Simulation summary

hcp Ru asymmetric 22° GB (10 -9 -1 7)/(5 -11 6 7) with interstitial C, rank 42 among 101 sites, lowest MLIP energy first, solute density 0.84 nm⁻²; r2SCAN + Landauer transport (remark: this method missed its lab check on pure metals' clean boundaries; the solute changed the boundary's structure); solute-induced increase in specific grain boundary resistance 0.034 fΩ m²; area-specific resistance 0.697 fΩ m²; mean reflection coefficient for electrons arriving from the (10 -9 -1 7) grain 52.0 %; mean reflection coefficient for electrons arriving from the (5 -11 6 7) grain 53.1 %; Landauer conductance per unit area 0.7542 ×10¹⁵ S/m²
H at the Σ13 (510) symmetric tilt boundary with a [001] tilt axis in bcc molybdenum, interstitial occupancy, solute areal density of 3.95×10¹⁴ cm⁻²; r2SCAN + Landauer transport (remark: this method missed its lab check on pure metals' clean boundaries; may not be converged); solute-induced increase in specific grain boundary resistance -0.069 fΩ m²; area-specific resistance 0.519 fΩ m²; electron reflection coefficient R (mean) 39.1 %; Landauer conductance per unit area 0.7531 ×10¹⁵ S/m²
N-doped Σ13 (431)[-111] symmetric tilt GB in fcc Cu, interstitial occupancy, solute areal density of 1.02×10¹⁴ cm⁻²; PBEsol + Landauer transport (remark: the same calculation in r2SCAN missed its lab check on pure metals' clean boundaries; the solute changed the boundary's structure; may not be converged); solute-induced increase in specific grain boundary resistance 0.123 fΩ m²; area-specific resistance 0.264 fΩ m²; electron reflection coefficient R (mean) 23.4 %; Landauer conductance per unit area 0.8869 ×10¹⁵ S/m²
B interstitial at the Σ9 (221)[1-10] symmetric tilt GB of NiAl (CsCl structure), solute coverage 4.06 atoms/nm²; PBEsol + Landauer transport (remark: the same calculation in r2SCAN missed its lab check on pure metals' clean boundaries; a lower structure may exist; the solute changed the boundary's structure; may not be converged); solute-induced increase in specific grain boundary resistance 0.3 fΩ m²; area-specific resistance 1.36 fΩ m²; electron reflection coefficient R (mean) 59.2 %; Landauer conductance per unit area 0.4338 ×10¹⁵ S/m²
Σ3 (112)[1-10] symmetric tilt grain boundary of CsCl-structured RuAl with substitutional Cu on Ru sites, solute coverage 2.29 atoms/nm²; PBEsol + Landauer transport (remark: the same calculation in r2SCAN missed its lab check on pure metals' clean boundaries; may not be converged); solute-induced increase in specific grain boundary resistance 0.311 fΩ m²; area-specific resistance 0.933 fΩ m²; electron reflection coefficient R (mean) 56.0 %; Landauer conductance per unit area 0.6010 ×10¹⁵ S/m²